First-principles data

Nb$_2$NiPt (P2/m), +1.5% biaxial strain in the (001) plane by PBEsol → density of states within about 0.2 eV of the Fermi energy 0.969 states/eV per atom, ΔE vs. the undeformed cell 7.547 meV/atom, mean in-plane stress σ$_∥$ (positive = tensile) 5.552 GPa
rock-salt YSe, at 4.5 GPa by rSCAN → density of states within about 0.2 eV of the Fermi energy 0.460 states/eV per atom, mean carrier speed at the Fermi energy 9.047 10⁵ m/s
C15b MgCu$_4$Sn, -2.25% uniaxial strain along [001], other dimensions held by r2SCAN → density of states within about 0.2 eV of the Fermi energy 0.139 states/eV per atom, ΔE vs. the undeformed cell 4.797 meV/atom, uniaxial stress (+ tensile, − compressive) -4.580 GPa
CuZrP$_2$ (P4/nmm), at 6 GPa by mBEEF → density of states within about 0.2 eV of the Fermi energy 0.299 states/eV per atom
Ta$_3$Mo$_5$ (Imm2) by HISS → density of states within about 0.2 eV of the Fermi energy 0.396 states/eV per atom
Hf3TiN2 (Amm2), -0.5% biaxial strain in the (001) plane by OFR2 → density of states within about 0.2 eV of the Fermi energy 0.433 states/eV per atom
MgIrRhAl (F$\bar{4}$3m), +3% biaxial strain in the (001) plane by r2SCAN → density of states within about 0.2 eV of the Fermi energy 0.260 states/eV per atom, mean carrier speed at the Fermi energy 9.448 10⁵ m/s, ΔE vs. the undeformed cell 26.73 meV/atom, mean in-plane stress σ$_∥$ (positive = tensile) 9.994 GPa
FeCo (R-3m), on the lattice of FePt by LDA (VWN) → density of states within about 0.2 eV of the Fermi energy 1.347 states/eV per atom, mean carrier speed at the Fermi energy 2.515 10⁵ m/s, spin polarisation of the electronic states near the Fermi level -74.41 %, maximum local spin moment 2.727 Bohr magnetons [experimental value: unstrained FeCo (Pm-3m): ordered moment 2.9 μB (for Fe)]
Ge3Si6C (R3m), -1% biaxial strain in the (0001) plane by GFN1-xTB (tight binding) → density of states within about 0.2 eV of the Fermi energy 0.108 states/eV per atom
W$_3$Pt (Pm$\bar{3}$n) by HSE06 → density of states within about 0.2 eV of the Fermi energy 0.651 states/eV per atom
Ba2FeTaO6 (P4/mmm), +1.6% biaxial strain in the (001) plane by BLYP (remark: not the ground state) → density of states within about 0.2 eV of the Fermi energy 0.224 states/eV per atom, spin polarisation of the electronic states near the Fermi level -65.19 %, maximum local spin moment 3.701 Bohr magnetons, ΔE vs. the undeformed cell 5.045 meV/atom, mean in-plane stress σ$_∥$ (positive = tensile) 3.486 GPa
Nb$_2$InO$_6$ (C2/m), at 4 GPa by r2SCAN → density of states within about 0.2 eV of the Fermi energy 0.445 states/eV per atom
PbRhF$_6$ (R$\bar{3}$m) by r2SCAN → density of states within about 0.2 eV of the Fermi energy 0.693 states/eV per atom, spin polarisation of the electronic states near the Fermi level -99.30 %, maximum local spin moment 0.657 Bohr magnetons
Zr2Fe2RhPdAl2 (P-4m2), on the lattice of Ti2Fe2RhPdAl2 by rVV10 → density of states within about 0.2 eV of the Fermi energy 0.490 states/eV per atom
AlGa (R$\bar{3}$m), -1.5% biaxial strain in the (0001) plane by AM05 → density of states within about 0.2 eV of the Fermi energy 0.399 states/eV per atom, mean carrier speed at the Fermi energy 14.05 10⁵ m/s
HfZrZn$_2$Ga$_4$ (I4/mmm) by PBEsol → density of states within about 0.2 eV of the Fermi energy 0.259 states/eV per atom
CoNi2Al (P4/mmm) by PBEsol → density of states within about 0.2 eV of the Fermi energy 1.063 states/eV per atom, mean carrier speed at the Fermi energy 2.139 10⁵ m/s, spin polarisation of the electronic states near the Fermi level -65.53 %, maximum local spin moment 1.137 Bohr magnetons, MAE per atom (> 0 for easy axis) 0.118 meV/atom, K$_u$ 1.730 MJ/m³
In$_3$As$_2$Sb (P$\bar{3}$m1), -2.4% uniaxial strain along [0001] by r2SCAN+D3(BJ) → density of states within about 0.2 eV of the Fermi energy 0.447 states/eV per atom
Mg$_2$Sc$_2$Ti (I4/mmm), +2.25% shear strain between [001] and [110] by BLYP → density of states within about 0.2 eV of the Fermi energy 0.888 states/eV per atom
Sr5LaN4 (C2/m), +1% biaxial strain in the (100) plane by r2SCAN (remark: doubtful: the average over energy may be far from the value at the Fermi level itself, and can even change the other way) → density of states within about 0.2 eV of the Fermi energy 0.281 states/eV per atom
ZnPbH$_6$ (R$\bar{3}$m) by PBEsol → density of states within about 0.2 eV of the Fermi energy 0.154 states/eV per atom
Nb$_2$Ag (I4/mmm) by vdW-DF3-opt1 → density of states within about 0.2 eV of the Fermi energy 0.706 states/eV per atom, mean carrier speed at the Fermi energy 5.295 10⁵ m/s
In$_2$Si (Fm$\bar{3}$m) by PBEsol (remark: doubtful) → density of states within about 0.2 eV of the Fermi energy 0.212 states/eV per atom
HfPd$_6$Sn (P4/mmm) by r2SCAN → density of states within about 0.2 eV of the Fermi energy 0.185 states/eV per atom